Calculated properties

| formula | symmetry | case | theory | remark | result |
|---|---|---|---|---|---|
| Nd2CdHg | P4/mmm | 1 + 1 superlattice | r2SCAN | doubtful: the cells may be in different spin or electronic states, so their differences needn't come from the stated change | heat of formation -0.50 eV/atom |
| AlB2-type ZrB<sub>2</sub> | - | - | MS2 | - | DOS within ~0.4 eV of E<sub>F</sub> 0.103 states/eV per atom |